First-principles data

| crystal | case | method | remark | reaction energy from the separated reactants to the adsorbed products [eV] |
|---|---|---|---|---|
| OH-terminated amorphous HfO2 (6.7 OH nm⁻²) | reaction Hf(NEtMe)4 → HfC12H32N4(H)* (in which the surface's O-H bond parts, with what it took from the surface in brackets; Hf(NEtMe)4 = tetrakis(ethylmethylamido)hafnium) at a full inhibitor layer of ethanol (bound by EtOH + OH* → C2H5O* + H2O; 5.9 per nm²), less one molecule per cell,, surface cell area 1.19 nm² | ωB97M-V//r2SCAN+rVV10 | not checked against measurements; a product has no bond to the surface, and might desorb; one patch of a glass that a learned potential made | -0.54 |